{"formula": "Ni5Sn5Ta4", "sg": "I-4", "xc": "DD-RSH-CAM", "theoretical maximum gap around the Fermi energy [eV]": 0.254, "theoretical electronic gap between occupied and empty levels [eV]": 0.254}
{"formula": "SnZr2", "sg": "Pnma", "case": "(001) facet, film thickness 9.1 Å", "xc": "r2SCAN+SOC", "theoretical VBM–CBM gap [eV]": 0.00}
{"formula": "aluminum nitride (AlN)", "sg": "P42/mnm", "experimental value": "AlN (wurtzite, P63mc): band gap = 6.2 eV (298 K)", "xc": "HSE12s", "theoretical VBM–CBM gap [eV]": 5.42}
{"formula": "Br6CsGeSc", "sg": "P312", "xc": "PET-OMat-S (machine-learned potential)", "atomic volume [Å3/atom]": 40.5}
{"formula": "PtSe4Zr", "sg": "C2/m", "case": "2D sheet, 1L", "xc": "r2SCAN+D3(BJ)", "formation energy [eV per atom]": -0.89}
{"formula": "Ag3Cu", "sg": "R-3m", "xc": "EAM (force field)", "polycrystalline shear modulus in the Voigt-Reuss-Hill approximation [GPa]": 34.27, "E_VRH [GPa]": 93.48, "C11 [GPa]": 173.0, "C12 [GPa]": 89.84, "C13 [GPa]": 80.60, "C33 [GPa]": 183.5}
{"formula": "Cd2S3Se3Zn4", "sg": "Pmm2", "case": "Bi atom occupying a Se lattice site (site 2 of 3), substituted fraction x = 1/6", "xc": "PET-MAD-S 1.6+D3(BJ) (machine-learned potential)", "substitution energy [eV]": 2.96}
{"formula": "BaSO4", "sg": "Pnma", "case": "neutral Ba vacancy, 48-atom cell", "xc": "r2SCAN meta-GGA", "average outward displacement of the defect's nearest neighbors [Å]": 0.097, "largest displacement magnitude among host-lattice atoms [Å]": 0.218}